Computed values

hexagonal PtSn by SOGGA => lowest q = 0 optical phonon frequency ν<sub>opt</sub> (minus sign if imaginary) 80.61 cm-1
6R-PbI2 (space group R-3m) by rev-vdW-DF2 => lowest q = 0 optical phonon frequency ν<sub>opt</sub> (minus sign if imaginary) 60.59 cm-1, direction-averaged lattice contribution to the thermal conductivity at 300 K 0.865 W/mK, lattice contribution to the thermal conductivity normal to the c axis at 300 K 1.052 W/mK, phonon thermal conductivity along the c-axis at 300 K 0.490 W/mK, isotropic average of the lattice thermal conductivity tensor at 300 K in the absence of isotopic disorder 0.865 W/mK
Rb2TiCl4Br2 (space group I4/m), on the lattice of Rb2ZrCl4Br2 by r²SCAN => lowest q = 0 optical phonon frequency ν<sub>opt</sub> (minus sign if imaginary) 24.62 cm-1
trigonal Ba<sub>3</sub>Al<sub>2</sub>MoO<sub>9</sub> (space group P-3m1), under 6 GPa pressure by r²SCAN => lowest q = 0 optical phonon frequency ν<sub>opt</sub> (minus sign if imaginary) 120.1 cm-1
Cu3Ir4Si2 (space group P-3m1) by MACE-MPA-0 (machine-learned potential) => lowest q = 0 optical phonon frequency ν<sub>opt</sub> (minus sign if imaginary) 82.89 cm-1
Cd3HgS4 (space group P3m1) by PBEsol => lowest q = 0 optical phonon frequency ν<sub>opt</sub> (minus sign if imaginary) 26.08 cm-1, direction-averaged lattice contribution to the thermal conductivity at 300 K 3.680 W/mK, lattice contribution to the thermal conductivity normal to the c axis at 300 K 4.337 W/mK, phonon thermal conductivity along the c-axis at 300 K 2.367 W/mK, isotropic average of the lattice thermal conductivity tensor at 300 K in the absence of isotopic disorder 3.782 W/mK
MgAg2SiTe4 (space group I-42m), -2% biaxial strain in the (100) plane by SG4 => lowest q = 0 optical phonon frequency ν<sub>opt</sub> (minus sign if imaginary) 14.29 cm-1
cubic Ba<sub>2</sub>SrSO<sub>6</sub> (space group Fm-3m) by r²SCAN => lowest q = 0 optical phonon frequency ν<sub>opt</sub> (minus sign if imaginary) 116.3 cm-1, average high-frequency dielectric constant 3.845, static refractive index n(0) averaged over directions 1.961, optical anisotropy Δn (n<sub>e</sub> − n<sub>o</sub>) 0.000
trigonal InB<sub>3</sub>P<sub>3</sub>Sb (space group P3m1) by r²SCAN => lowest q = 0 optical phonon frequency ν<sub>opt</sub> (minus sign if imaginary) 59.94 cm-1
tetragonal Y<sub>4</sub>LaAl<sub>5</sub> (space group P4/mmm) by PBEsol => lowest q = 0 optical phonon frequency ν<sub>opt</sub> (minus sign if imaginary) 64.57 cm-1, phonon resistivity ρ<sub>ph</sub> perpendicular to c at T = 300 K 32.10 μΩ cm, phonon-limited resistivity along the c axis at 300 K 57.43 μΩ cm, e-ph coupling constant 0.266, mean free path of electrons at 300 K 8.202 nm
trigonal In<sub>2</sub>Ga<sub>2</sub>PSb<sub>3</sub> (space group P3m1) by PET-MAD-S 1.6 (machine-learned potential) => lowest q = 0 optical phonon frequency ν<sub>opt</sub> (minus sign if imaginary) 32.81 cm-1
CrSi2 (space group Fddd), +3% biaxial strain in the (001) plane, other dimensions held by PET-OMat-S (machine-learned potential) => lowest q = 0 optical phonon frequency ν<sub>opt</sub> (minus sign if imaginary) 168.5 cm-1
cubic Laves phase YIr<sub>2</sub> by PBEsol => lowest q = 0 optical phonon frequency ν<sub>opt</sub> (minus sign if imaginary) 55.00 cm-1
Cd3AsBr3 (space group Pm) by r²SCAN => lowest q = 0 optical phonon frequency ν<sub>opt</sub> (minus sign if imaginary) 23.96 cm-1
hexagonal ScV<sub>2</sub>B<sub>6</sub> (space group P6/mmm) by PBEsol => lowest q = 0 optical phonon frequency ν<sub>opt</sub> (minus sign if imaginary) 287.4 cm-1, phonon resistivity ρ<sub>ph</sub> perpendicular to c at T = 300 K 9.868 μΩ cm, phonon-limited resistivity along the c axis at 300 K 9.645 μΩ cm, e-ph coupling constant 0.217, mean free path of electrons at 300 K 12.55 nm
WRu3Si4 (space group R3), +1.5% shear strain between [11-20] and [1-100] by r²SCAN => lowest q = 0 optical phonon frequency ν<sub>opt</sub> (minus sign if imaginary) 138.3 cm-1